interstitial H in amorphous InGaZnO4 of low density (4.75 g/cm³) (mean over O sites bonded to 1 In + 2 Ga + 1 Zn) was studied in DFT (r2SCAN) (remark: a learned potential made the glass; not checked against measurements), where its energy relative to the average O site (charge +1) equals 0.42 eV. The band of the bend of OH bonded to Si (mixed with the motion of the slab's own bonds; Si-O stretch of OH bonded to Si; one mode per cell) on a-SiO2 with OSi(CH3)3 and OH surface densities of 2.1 and 2.1 nm⁻² (cell area 1.5 nm²) was studied in DFT-PBEsol (remark: not checked against measurements; one small patch, and a learned potential made the glass; rough, from few k-points), where its infrared intensity (per cell, summed over both in-plane directions) equals 290 km/mol. The reaction O-[C6H15Si]* + HfCp(NMe2)3 → O-Hf(C5H5)(NMe2)2* + [C6H15Si]NMe2 (HfCp(NMe2)3 = (cyclopentadienyl)tris(dimethylamido)hafnium) at a full inhibitor layer of butyl(dimethylamino)dimethylsilane (bound by SiMe2(nBu)(NMe2) + H* → SiC6H15* + C2H7N; 2.5 per nm²) on a-HfO2 with a surface OH coverage of 6.7 per nm² (1.19 nm² supercell) was studied in ωB97M-V//r2SCAN+rVV10 (remark: not checked against measurements; from a constrained structure, not a true saddle; one patch of a glass that a learned potential made), where its transition-state energy (relative to the separated reactants) equals 3.22 eV and its activation barrier (from the adsorbed state) equals 4.10 eV. Within RPBE ΔSCF on r2SCAN+rVV10 geometries, a C atom (bonded to 2 F and C, and to Ru of the surface; C-F 1.35 to 1.36 Å, C-C 1.44 Å, C-surface Ru 2.07 Å) of intact adsorbed hexafluorobutadiene on bare (0001)-oriented ruthenium surface (coverage = 0.99/nm2) (remark: not checked against measurements) is found to have a core-level C 1s binding-energy shift (relative to C bonded to 2 F and C in gaseous C4F6, after adding the adsorbate-free surface's work function) of -3.14 eV.